Calculations on the reaction Zn(hfac)* → Zn* + hfac* on Ru(0001) (hfac: hexafluoroacetylacetonate) with rev-vdW-DF2 (remark: this method puts whole depositions too far uphill) yield a ΔEr (each adsorbed species calculated separately) of -0.14 eV. With rev-vdW-DF2, we obtain for the reaction Ti(CH2)Cl3* → TiCl3* + CH2* on Si-terminated C54-TiSi2(111) (remark: this method puts whole depositions too far uphill) a ΔEr (each adsorbed species calculated separately) of -0.11 eV. Calculations on the reaction Si3H8 → SiH(SiH3)2* + H* (opening one of the surface's Si-O bonds) on SiO₂ (amorphous, dried, strained exposed Si, 1.4 free OH/nm²) (1.45 nm² cell) with optB88-vdW//r2SCAN+rVV10 (remark: not checked against measurements; one patch of a glass that a learned potential made; the slab has a lower form) yield a ΔE, separated reactants → adsorbed products of -1.85 eV. Calculations on the elementary step CHCO* + * → CH* + CO* on Ni(111) with optB88-vdW//rev-vdW-DF2 (remark: not checked against measurements) yield a ΔEr (each adsorbed species calculated separately) of -0.88 eV.